GGA-PBEsol predicts that fcc aluminum (at 4 GPa) has a DOS within ~0.2 eV of E_F of 0.377 states/eV per atom and an average band velocity magnitude at E_F of 14.82 10⁵ m/s.
HSE06@PBE predicts that GeSi2N4 [Pm] has a computed minimum direct band gap of 5.306 eV.